First-principles data

At the optB88-vdW on rev-vdW-DF2 geometries level, an ordered monolayer of the carboxylic acid C5H10O2 (R-COOH → RCOO* + ½ H2, R = butyl) on pristine Nb(110) (4.34 molecules per nm², 1 per cell) (remark: not checked against measurements; a carboxylate has bent over, and binds through its carbon too) shows an energy change per molecule on reaction of the gas with the uncoated surface (negative if energy is released) of -3.57 eV.